DFT results

Formula  Space group  System  Functional  Remark  Result
VRu2Si  Fm-3m  at 5 GPa  LDA  not the ground state  lowest optical phonon at the zone centre (negative if imaginary) 236.9 cm⁻¹
cubic HfAl3  Pm-3m, no. 221  P = 12 GPa  LDA  -  lowest optical phonon at the zone centre (negative if imaginary) 230.9 cm⁻¹
ScNaTe2  P-3m1  -  vdW-DF2  -  lowest optical phonon at the zone centre (negative if imaginary) 81.42 cm⁻¹
stannite-type Cu2CdSnSe4  -  +1.5% [001] uniaxial strain  r2SCAN  -  lowest optical phonon at the zone centre (negative if imaginary) 48.74 cm⁻¹
triclinic Ag2InAlTe2Se2  P1, no. 1  -  MACE-MPA-0 (machine-learned potential)  -  lowest optical phonon at the zone centre (negative if imaginary) 29.07 cm⁻¹
tetragonal Ag3TiRh4  P4/mmm, no. 123  -  PBEsol  -  lowest optical phonon at the zone centre (negative if imaginary) 97.73 cm⁻¹
orthorhombic Ti3MoSi2  Fmm2, no. 42  +2% strain along the [010] axis, no transverse cell relaxation  MACE-MPA-0 (machine-learned potential)  -  lowest optical phonon at the zone centre (negative if imaginary) 97.96 cm⁻¹
orthorhombic Cu2SnGeO6  Pmm2, no. 25  -  HSE06+D3(BJ)  not the ground state  lowest optical phonon at the zone centre (negative if imaginary) 15.85 cm⁻¹
tetragonal TiPt2Cu  I4/mmm, no. 139  -  PBEsol  -  lowest optical phonon at the zone centre (negative if imaginary) 114.0 cm⁻¹; resistivity from phonons at 300 K (in the basal plane) 14.29 μΩ cm; resistivity from phonons at 300 K (along c) 5.381 μΩ cm; electron-phonon coupling constant λ 0.177; electrons' mean free path at 300 K 13.23 nm
trigonal ZnO  P3m1, no. 156  (0001) biaxial strain, ε = +1.2%  PET-OMat-S (machine-learned potential)  -  lowest optical phonon at the zone centre (negative if imaginary) 59.21 cm⁻¹
rhombohedral In3Ga2P2Sb3  R3m, no. 160  -  r2SCAN  -  lowest optical phonon at the zone centre (negative if imaginary) 29.11 cm⁻¹
Be2RuH6  Fm-3m  -  PET-OMAD-S (machine-learned potential)  -  lowest optical phonon at the zone centre (negative if imaginary) -676.5 cm⁻¹
trigonal LiPd2Cu9  P-3m1, no. 164  -  r2SCAN  -  lowest optical phonon at the zone centre (negative if imaginary) 86.59 cm⁻¹
trigonal Cd3Hg3Se5Te  P3m1, no. 156  (10-10) biaxial strain, ε = -0.5%  PET-OMat-S (machine-learned potential)  -  lowest optical phonon at the zone centre (negative if imaginary) 15.26 cm⁻¹
tetragonal Li2AlInSe4  I-4, no. 82  -  PBEsol  -  lowest optical phonon at the zone centre (negative if imaginary) 63.88 cm⁻¹; mean electronic relative permittivity 5.607; long-wavelength refractive index (mean over directions) 2.368; birefringence (extraordinary less ordinary index) 0.072
NbVRu  I4mm  -  PBEsol  -  lowest optical phonon at the zone centre (negative if imaginary) 161.6 cm⁻¹